Computed values

According to LAK, YPd2Pb2 intermetallic [#139] (remark: doubtful: it relaxed to a cell whose proportions differ from the given one's by over 8%) has a power reflection coefficient at 589 nm of 44.24 %, a refractive index at a wavelength of 589 nm of 2.542, an extinction coefficient κ (λ = 589 nm) of 2.385, a refractive index at a wavelength of 193 nm of 0.983 and an extinction coefficient κ (λ = 193 nm) of 1.920.
At the MS-PBEl level, CaCdCu4O6 (calcium cadmium copper oxide) [#25] shows a power reflection coefficient at 589 nm of 19.04 %, a refractive index at a wavelength of 589 nm of 1.962, an extinction coefficient κ (λ = 589 nm) of 0.960, a refractive index at a wavelength of 193 nm of 1.805 and an extinction coefficient κ (λ = 193 nm) of 1.038.
According to DFT-PBEsol, Nb4O5 (niobium oxide) [#137] (-1.2% (100) biaxial strain) has a power reflection coefficient at 589 nm of 44.10 %, a refractive index at a wavelength of 589 nm of 4.266, an extinction coefficient κ (λ = 589 nm) of 1.672, a refractive index at a wavelength of 193 nm of 1.915 and an extinction coefficient κ (λ = 193 nm) of 1.310.
According to DFT (r2SCAN), Rb2LiAgBr2Cl2 [#25] has a power reflection coefficient at 589 nm of 7.857 %, a refractive index at a wavelength of 589 nm of 1.779, an extinction coefficient κ (λ = 589 nm) of 0.000, a refractive index at a wavelength of 193 nm of 2.163 and an extinction coefficient κ (λ = 193 nm) of 0.344.
At the DFT-PBEsol level, HgMnTe2 (mercury manganese telluride) [#156] (lattice fixed to that of HgZnTe2) shows a power reflection coefficient at 589 nm of 36.22 %, a refractive index at a wavelength of 589 nm of 3.576, an extinction coefficient κ (λ = 589 nm) of 1.220, a refractive index at a wavelength of 193 nm of 1.554 and an extinction coefficient κ (λ = 193 nm) of 1.932.
According to DFT (r2SCAN), Nb8AlCo3Mo4 [Pm-3m] has a power reflection coefficient at 589 nm of 60.38 %, a refractive index at a wavelength of 589 nm of 4.590, an extinction coefficient κ (λ = 589 nm) of 3.885, a refractive index at a wavelength of 193 nm of 1.049 and an extinction coefficient κ (λ = 193 nm) of 2.907.
At the DFT (r2SCAN) level, Ca4HfPtO8 (calcium hafnium platinum oxide) [#10] (-4.5% (010) biaxial strain) shows a power reflection coefficient at 589 nm of 15.20 %, a refractive index at a wavelength of 589 nm of 2.278, an extinction coefficient κ (λ = 589 nm) of 0.017, a refractive index at a wavelength of 193 nm of 2.270 and an extinction coefficient κ (λ = 193 nm) of 0.633.
At the DFT-PBEsol level, BaRhCoSn2 intermetallic [#129] shows a power reflection coefficient at 589 nm of 53.10 %, a refractive index at a wavelength of 589 nm of 2.482, an extinction coefficient κ (λ = 589 nm) of 3.008, a refractive index at a wavelength of 193 nm of 1.539 and an extinction coefficient κ (λ = 193 nm) of 1.929.
At the DFT (r2SCAN) level, Mn2IrCo2PdGa2 [#115] (under 2 GPa pressure) shows a power reflection coefficient at 589 nm of 49.59 %, a refractive index at a wavelength of 589 nm of 3.800, an extinction coefficient κ (λ = 589 nm) of 2.667, a refractive index at a wavelength of 193 nm of 1.691 and an extinction coefficient κ (λ = 193 nm) of 1.990.
According to DFT (r2SCAN), Ti7Ni intermetallic [#139] has a power reflection coefficient at 589 nm of 56.51 %, a refractive index at a wavelength of 589 nm of 2.739, an extinction coefficient κ (λ = 589 nm) of 3.348, a refractive index at a wavelength of 193 nm of 0.947 and an extinction coefficient κ (λ = 193 nm) of 1.789.
According to DFT (r2SCAN), Mn2FePtPd2 [P4mm] (-1.5% uniaxial strain along [110]) (remark: not the ground state) has a power reflection coefficient at 589 nm of 55.22 %, a refractive index at a wavelength of 589 nm of 2.332, an extinction coefficient κ (λ = 589 nm) of 3.119, a refractive index at a wavelength of 193 nm of 1.088 and an extinction coefficient κ (λ = 193 nm) of 1.859.
At the DFT-PBEsol level, inverse perovskite Sc3InN shows a power reflection coefficient at 589 nm of 51.98 %, a refractive index at a wavelength of 589 nm of 4.184, a refractive index at a wavelength of 193 nm of 1.168 and an extinction coefficient κ (λ = 193 nm) of 1.990.
At the DFT-PBEsol level, Nb5W4Co [P4/mmm] shows a power reflection coefficient at 589 nm of 62.25 %, a refractive index at a wavelength of 589 nm of 2.988, an extinction coefficient κ (λ = 589 nm) of 3.970, a refractive index at a wavelength of 193 nm of 1.018 and an extinction coefficient κ (λ = 193 nm) of 3.141.
According to DFT (r2SCAN), Ga3AlNSb3 [#160] has a power reflection coefficient at 589 nm of 32.48 %, a refractive index at a wavelength of 589 nm of 3.530, an extinction coefficient κ (λ = 589 nm) of 0.625, a refractive index at a wavelength of 193 nm of 1.091 and an extinction coefficient κ (λ = 193 nm) of 2.320.
According to DFT-PBEsol, Ir7Hg intermetallic [#225] (-1.5% (111) biaxial strain) has a power reflection coefficient at 589 nm of 76.28 %, a refractive index at a wavelength of 589 nm of 2.371, an extinction coefficient κ (λ = 589 nm) of 5.351, a refractive index at a wavelength of 193 nm of 1.196 and an extinction coefficient κ (λ = 193 nm) of 1.847.
At the DFT-PBEsol level, ordered CdSe0.8Te0.2 [#139] (lattice fixed to that of Sn5Se4Te) shows a power reflection coefficient at 589 nm of 39.13 %, a refractive index at a wavelength of 589 nm of 3.909, an extinction coefficient κ (λ = 589 nm) of 1.260, a refractive index at a wavelength of 193 nm of 1.249 and an extinction coefficient κ (λ = 193 nm) of 1.391.
According to DFT-PBEsol, ZnIn2SnSb4 (zinc indium tin antimonide) [#25] has a power reflection coefficient at 589 nm of 41.81 %, a refractive index at a wavelength of 589 nm of 3.925, an extinction coefficient κ (λ = 589 nm) of 1.651, a refractive index at a wavelength of 193 nm of 0.707 and an extinction coefficient κ (λ = 193 nm) of 2.015.
According to DFT-PBEsol, BaNiCl6 (barium nickel chloride) [#166] (remark: doubtful: two programs disagree under PBEsol) has a power reflection coefficient at 589 nm of 20.48 % and an extinction coefficient κ (λ = 589 nm) of 1.138.
According to DFT (r2SCAN), Cu7Si2 (copper silicide) [#164] (under 12 GPa pressure) has a power reflection coefficient at 589 nm of 42.09 %, a refractive index at a wavelength of 589 nm of 1.583, an extinction coefficient κ (λ = 589 nm) of 2.065, a refractive index at a wavelength of 193 nm of 1.692 and an extinction coefficient κ (λ = 193 nm) of 1.905.
According to DFT-PBEsol, Al3B4N6As [#160] (+0.8% (0001) biaxial strain) has a power reflection coefficient at 589 nm of 10.75 %, a refractive index at a wavelength of 589 nm of 1.956, an extinction coefficient κ (λ = 589 nm) of 0.166, a refractive index at a wavelength of 193 nm of 2.772 and an extinction coefficient κ (λ = 193 nm) of 1.188.
According to DFT (r2SCAN), Y2CoNi4Si3 (yttrium cobalt nickel silicide) [#115] (+2% [100] uniaxial strain, lateral dimensions fixed) has a power reflection coefficient at 589 nm of 55.98 %, a refractive index at a wavelength of 589 nm of 2.509, an extinction coefficient κ (λ = 589 nm) of 3.238, a refractive index at a wavelength of 193 nm of 1.855 and an extinction coefficient κ (λ = 193 nm) of 1.782.
According to DFT (r2SCAN), Sn6S2PoTe3 [#12] has a power reflection coefficient at 589 nm of 67.56 %, a refractive index at a wavelength of 589 nm of 4.185, an extinction coefficient κ (λ = 589 nm) of 4.972, a refractive index at a wavelength of 193 nm of 1.234 and an extinction coefficient κ (λ = 193 nm) of 1.507.
According to MS-B86bl, ZrRuSi [P-62m] (+3.6% shear strain between [1-100] and [0001]) has a power reflection coefficient at 589 nm of 54.91 %, a refractive index at a wavelength of 589 nm of 4.325, an extinction coefficient κ (λ = 589 nm) of 3.165, a refractive index at a wavelength of 193 nm of 1.893 and an extinction coefficient κ (λ = 193 nm) of 1.788.
At the HSE06+BSE level, SrTa2O6 (strontium tantalum oxide) [#123] (+1% (001) biaxial strain) shows a power reflection coefficient at 589 nm of 15.85 % and a refractive index at a wavelength of 589 nm of 2.323.
According to DFT (r2SCAN), MnB4 (manganese boride) [#58] has a power reflection coefficient at 589 nm of 39.90 %, a refractive index at a wavelength of 589 nm of 3.863, a refractive index at a wavelength of 193 nm of 2.094 and an extinction coefficient κ (λ = 193 nm) of 1.923.
At the HSE06+BSE level, BiNbO4 (bismuth niobium oxide) [#15] shows a power reflection coefficient at 589 nm of 20.23 % and a refractive index at a wavelength of 589 nm of 2.635.
According to AM05, Sc2C (scandium carbide) [#164] (under 4 GPa pressure) has a power reflection coefficient at 589 nm of 39.01 %, a refractive index at a wavelength of 589 nm of 2.515, an extinction coefficient κ (λ = 589 nm) of 2.035, a refractive index at a wavelength of 193 nm of 1.679 and an extinction coefficient κ (λ = 193 nm) of 1.964.
According to DFT (r2SCAN), Zr4CoPt3Ge4 (zirconium cobalt platinum germanide) [#6] has a power reflection coefficient at 589 nm of 50.06 %, a refractive index at a wavelength of 589 nm of 3.841, an extinction coefficient κ (λ = 589 nm) of 2.708, a refractive index at a wavelength of 193 nm of 1.988 and an extinction coefficient κ (λ = 193 nm) of 2.218.
According to DFT (r2SCAN), WPt3 intermetallic [#194] has a power reflection coefficient at 589 nm of 58.98 %, a refractive index at a wavelength of 589 nm of 4.152, an extinction coefficient κ (λ = 589 nm) of 3.734, a refractive index at a wavelength of 193 nm of 1.406 and an extinction coefficient κ (λ = 193 nm) of 2.152.
At the r2SCAN+D3(BJ) level, NbMo3S2Se6 [#156] shows a power reflection coefficient at 589 nm of 40.04 %, a refractive index at a wavelength of 589 nm of 4.342, an extinction coefficient κ (λ = 589 nm) of 0.654, a refractive index at a wavelength of 193 nm of 1.470 and an extinction coefficient κ (λ = 193 nm) of 2.264.
According to DFT-PBEsol, MnPt6In intermetallic [#123] (applied [110]–[001] shear of +5.4%) has a power reflection coefficient at 589 nm of 62.98 %, a refractive index at a wavelength of 589 nm of 3.815, an extinction coefficient κ (λ = 589 nm) of 4.247, a refractive index at a wavelength of 193 nm of 1.776 and an extinction coefficient κ (λ = 193 nm) of 1.729.
According to DFT-PBEsol, Au3InSb2 (gold indium antimonide) [#63] (+1% uniaxial strain parallel to [100]) has a power reflection coefficient at 589 nm of 77.75 %, a refractive index at a wavelength of 589 nm of 1.774, an extinction coefficient κ (λ = 589 nm) of 4.919, a refractive index at a wavelength of 193 nm of 0.958 and an extinction coefficient κ (λ = 193 nm) of 1.844.